First-principles data

Compound  Space group  Method  Result  experimental value
monoclinic Li6Ag5Zn  No. 12  DFT (r2SCAN)  average volume of lithium atoms by Bader partitioning 3.4 Å^3; average volume of silver atoms by Bader partitioning 27.9 Å^3; average volume of zinc atoms by Bader partitioning 24.6 Å^3  -
orthorhombic La7Co2In2  No. 65  DFT (r2SCAN)  In quadrupolar coupling magnitude 114 MHz; highest-frequency In NQR line 18.8 MHz  -
monoclinic CsBaPO4  No. 11  DFT (r2SCAN)  Cs 5p orbital occupancy per atom 6.0; Cs 5p-band center vs. VBM (occupied states) -6.56 eV; Ba 5p orbital occupancy per atom 5.9; Ba 5p-band center vs. VBM (occupied states) -10.28 eV; P 3p orbital occupancy per atom 1.1; P 3p-band center vs. VBM (occupied states) -4.17 eV  -
cubic CaLaAgSn  No. 216  DFT (r2SCAN)  volume per atom 28 Å^3/atom  -
monoclinic Bi2Mo3O10(TeO3)2  No. 15  DFT (r2SCAN)  shortest Mo–O bond length 1.73 Å; shortest Te–O bond length 1.87 Å; shortest Bi–O bond length 2.21 Å  -
monoclinic Mg2Zn2Ga3  No. 12  DFT (r2SCAN)  absorptive part of the interband relative permittivity at 0.5 eV 104; absorptive part of the interband relative permittivity at 0.75 eV 67; absorptive part of the interband relative permittivity at 1 eV 58; absorptive part of the interband relative permittivity at 1.25 eV 49; absorptive part of the interband relative permittivity at 1.5 eV 38; absorptive part of the interband relative permittivity at 2 eV 26  -
Pr2NiO4  I4/mmm  r²SCAN+U  electron band mass 0.47 m0  -
rhombohedral Hf3Pd4  No. 148  DFT (r2SCAN)  second-order elastic constant C15 10.0 GPa  -
tetragonal La3CrN5  No. 140  DFT (r2SCAN)  shear modulus G 73.0 GPa; modulus of elasticity in tension 187 GPa; Poisson's ratio ν 0.28; ρ 6.74 g/cc; bulk modulus B 140 GPa; A^U 0.18  -
orthorhombic CaYSi2  No. 63  DFT (r2SCAN)  mean atoms-in-molecules (AIM) charge on Ca 1.32 e; mean atoms-in-molecules (AIM) charge on Y 1.39 e; mean atoms-in-molecules (AIM) charge on Si -1.35 e  -
EuGeS3  P-1  r²SCAN+rVV10  mean atoms-in-molecules (AIM) charge on Eu 1.57 e; mean atoms-in-molecules (AIM) charge on Ge 1.41 e; mean atoms-in-molecules (AIM) charge on S -0.99 e  -
triclinic C16H18N2Zn  No. 2  r²SCAN+rVV10  electron band mass 12.00 m0  -
orthorhombic FeTeS  No. 31  DFT (r2SCAN)  electron band mass 1.20 m0  -
tetragonal Y3ScMg12  No. 123  DFT (r2SCAN)  mean atoms-in-molecules (AIM) charge on Y 1.01 e; mean atoms-in-molecules (AIM) charge on Sc 0.86 e; mean atoms-in-molecules (AIM) charge on Mg -0.32 e  -
trigonal AcVAsO6  No. 149  r²SCAN+U  O quadrupolar coupling magnitude 4.72 MHz; highest-frequency O NQR line 1.38 MHz  -
Nb3Mo2Ru  P4/mmm  DFT (r2SCAN)  mean atoms-in-molecules (AIM) charge on Nb 0.78 e; mean atoms-in-molecules (AIM) charge on Mo -0.58 e; mean atoms-in-molecules (AIM) charge on Ru -1.19 e  -
monoclinic Au7Al5  No. 12  DFT (r2SCAN)  second-order elastic constant C11 186 GPa; second-order elastic constant C12 113 GPa; second-order elastic constant C13 83.5 GPa; second-order elastic constant C22 112 GPa; second-order elastic constant C23 76.1 GPa; second-order elastic constant C33 136 GPa  -
monoclinic Ca8Mg2Pd  No. 12  DFT (r2SCAN)  absorption cross section per unit volume of a small sphere in water from 400 to 700 nm 59 μm²/μm³; absorption cross section per unit volume of a small sphere in water from 700 to 1350 nm 5.4 μm²/μm³  -
triclinic CeTiV2O6  No. 1  r²SCAN+U shifted to the HSE06 gap  refractive index (589 nm, 58° from c) 2.41; n(589 nm) at 57° from the a axis 2.63; n(589 nm) at 43° from the a axis 2.82  -
orthorhombic Zr3CuN  No. 63  DFT (r2SCAN)  shear modulus G 74.8 GPa; modulus of elasticity in tension 193 GPa; Poisson's ratio ν 0.29; ρ 7.04 g/cc; bulk modulus B 152 GPa; A^U 0.15  -
rhombohedral La2CuFeO6  No. 148  hybrid DFT (HSE06)  calculated energy gap 1.4 eV  -
monoclinic TlMn2Se4  No. 10  r²SCAN+rVV10  principal EFG component V_zz at the Tl site -10.5 ×10²¹ V/m²; EFG asymmetry parameter η at the Tl site 0.14  -
monoclinic La4Te2SeS  No. 10  r²SCAN+rVV10  second-order elastic constant C11 111 GPa; second-order elastic constant C12 40.3 GPa; second-order elastic constant C13 53.7 GPa; second-order elastic constant C22 111 GPa; second-order elastic constant C23 54.6 GPa; second-order elastic constant C33 98.2 GPa  -
RbK3Cl4  Pm-3m  r²SCAN+rVV10  energy above the ground-state hull 10 meV per atom; cohesive energy 3.38 eV atom⁻¹; ρ 2.26 g/cc  K0.75Rb0.25Cl (alloy, rock salt, Fm-3m): density = 2.218 g/cm³ (300 K, X-ray density)